DFT results

r²SCAN+rVV10 predicts that one CO2 molecule in SiO<sub>2</sub> (amorphous) (at one cell's bottleneck, in a ring of 7 Si and 7 O atoms, centred 2.06 Å from the nearest atom of the undisturbed glass, closest contact C to O 2.55 Å, at the transition state) (remark: a learned potential made the glass) has a Bader charge of the molecule of -0.03 e, a longest bond length in the molecule of 1.169 Å, a largest displacement of an atom of the glass of 0.52 Å and a strain energy of the glass of 0.38 eV.